Calculated properties

r2SCAN+rVV10 run on tetragonal ordered In0.5Al0.5Sb (space group P-4m2) finished: conduction-band effective mass parallel to the ab plane = 0.15 m₀, effective electron mass in the c direction = 0.15 m₀
r2SCAN+U+rVV10 run on tetragonal MoO5As (space group P4/n) finished: conduction-band effective mass parallel to the ab plane = 9.3 m₀, effective electron mass in the c direction = 3.2 m₀
r2SCAN+rVV10 run on Cs2TiBr4F2 (space group C2/m) finished: electron effective mass along [010] = 1.8 m₀, electron effective mass along a direction 2° from [100] = 25 m₀
r2SCAN+rVV10 run on KAs4O6Cl (space group P6/mmm) finished: conduction-band effective mass parallel to the ab plane = 1.0 m₀, effective electron mass in the c direction = 1.9 m₀
r2SCAN+U run on Mn5V4O12 (space group C2/c) finished: electron effective mass perpendicular to the bc plane = 3.6 m₀, effective electron mass in the c direction = 13 m₀, electron effective mass along [010] = 40 m₀
DFT-r2SCAN run on monoclinic ordered Rb0.5K0.5F3 (space group C2/m) finished: electron effective mass along [010] = 0.11 m₀
DFT-r2SCAN run on rhombohedral YRaKB6O12 (space group R3) finished: conduction-band effective mass parallel to the ab plane = 0.63 m₀, effective electron mass in the c direction = 0.41 m₀
r2SCAN+U run on triclinic V7TiO12 (space group P1) finished: effective electron mass at 7° to the b* axis = 9.9 m₀, conduction-band effective mass at 8° from [10−1] = 22 m₀, conduction-band effective mass at 16° from [101] = 31 m₀
r2SCAN+rVV10 run on triclinic PuAuI6 (space group P-1) finished: conduction-band effective mass at 3° from [110] = 0.29 m₀, electron effective mass in a direction tilted 18 degrees from the perpendicular to the ab plane = 1.3 m₀, conduction-band effective mass at 23° from [1−11] = 26 m₀
DFT-r2SCAN run on trigonal CaMg2P2O8 (space group P-3) finished: conduction-band effective mass parallel to the ab plane = 0.50 m₀, effective electron mass in the c direction = 0.55 m₀
DFT-r2SCAN run on γ-ZrNa2F6 finished: electron effective mass along a direction 17° from [100] = 33 m₀
DFT-r2SCAN run on SrCu(SeO4)2 (space group P-1) finished: electron effective mass along a direction 10° from [100] = 17 m₀
DFT-r2SCAN run on monoclinic GaMnCuS3 (space group Cm) finished: electron effective mass along [010] = 0.23 m₀, electron effective mass in a direction tilted 6 degrees from the perpendicular to the ab plane = 0.39 m₀, electron effective mass along a direction 6° from [100] = 0.81 m₀
r2SCAN+rVV10 run on KCaRhCl6 (space group P-31c) finished: conduction-band effective mass parallel to the ab plane = 19 m₀, effective electron mass in the c direction = 27 m₀
r2SCAN+rVV10 run on trigonal Nb3SeCl7 (space group P3m1) finished: conduction-band effective mass parallel to the ab plane = 6.4 m₀, effective electron mass in the c direction = 1.7 m₀
r2SCAN+U run on Ba2AlCr2F11 (space group P32) finished: conduction-band effective mass parallel to the ab plane = 36 m₀, effective electron mass in the c direction = 18 m₀